First-principles data

| Compound | Space group | System | Functional | Remark | Result |
|---|---|---|---|---|---|
| Ba2PbMoO6 | C2/m | - | TASK | - | calculated bandgap 2.01 eV |
| CsCuIrCl6 | P312 | - | SevenNet-l3i5+D3(BJ) (machine-learned potential) | - | incompressibility 22 GPa |
| Zr2TaMn3 | P4/mmm | - | WC | doubtful | max. atomic spin moment m_s 0.509 Bohr magnetons |
| WMnFeGa | P4_222 | at 5 GPa | r2SCAN-L | - | density of states N(E) averaged over approximately E_F ± 0.4 eV 0.489 states/eV per atom |
| CdSnSi2O7 | C2 | - | r²SCAN | - | mass density 5.032 g/cm3; mean nearest-neighbour distance 1.716 Å; lattice parameter a 6.790 Å; b lattice parameter 8.519 Å; unit-cell edge length c 4.663 Å; lattice parameter β (conventional cell) 102.3 deg |
| lithium niobite (LiNbO2) | - | -3% uniaxial strain along [1-100] | PBEsol+DMFT | - | max. long-lived d moment (PM state) 0.000 Bohr magnetons; largest instantaneous d-shell moment m_inst 1.509 Bohr magnetons |
| MgPd4O8 | R-3m | +2.4% shear strain between [11-20] and [1-100] | r²SCAN | doubtful: the cells may differ in a second way, such as a distortion that only some of them made, so their differences needn't come from the stated change | density of states N(E) averaged over approximately E_F ± 0.4 eV 0.461 states/eV per atom |
| Ca3Mg3In2Ga | P-62m | - | r2SCAN+SOC | - | cell volume per atom 26.3 Å3/atom |
| FePt5 | P4/mmm | - | TM | - | density of states N(E) averaged over approximately E_F ± 0.2 eV 1.227 states/eV per atom; spin polarization ratio near the Fermi energy 2.22 %; max. atomic spin moment m_s 3.027 Bohr magnetons |
| CaScAg2Ge2 | P-3m1 | - | MACE-MPA-0 (machine-learned potential) | - | C44 30.21 GPa; Poisson's ratio (Voigt–Reuss–Hill average) 0.281; longitudinal sound velocity v_l (polycrystalline) 4.258 km/s; transverse elastic wave velocity in the polycrystal 2.350 km/s; elastic Debye temperature θ_D 283.3 K |
| Ta4SeS11 | Pm | +2% biaxial strain in the (010) plane, other dimensions held | r2SCAN+D3(BJ) | - | mean nearest-neighbour distance 2.474 Å; shortest Se–neighbor distance in the first coordination shell 2.457 Å; maximum first-shell bond length around selenium 2.639 Å |
| ZrPdPtTl | F-43m | - | OFR2 | - | E_f -0.58 eV atom⁻¹ |
| Ba3SrPb2O6 | P-3m1 | - | SevenNet-0 (machine-learned potential) | - | cell volume per atom 21.3 Å3/atom |
| AuSn2Bi | R-3m | - | PET-OMat-S (machine-learned potential) | - | E_f 0.03 eV atom⁻¹ |
| WV2C | Cmcm | - | PET-OMat-S (machine-learned potential) | - | G_H 141.2 GPa; Young's modulus E in the Hill approximation 364.8 GPa; Poisson's ratio (Voigt–Reuss–Hill average) 0.292; longitudinal sound velocity v_l (polycrystalline) 6.674 km/s; transverse elastic wave velocity in the polycrystal 3.617 km/s; elastic Debye temperature θ_D 533.0 K |
| β-acetonitrile (C2H3N) | - | - | HSE12 | - | calculated bandgap 8.69 eV |